Computed values

r2SCAN run on AlCo28 in I-43m finished: shear elastic modulus = 68.9 GPa, tensile modulus = 187 GPa, Poisson's ratio σ = 0.36, crystallographic density Dx = 8.79 g cm⁻³, bulk modulus B = 216 GPa, A^U = 0.54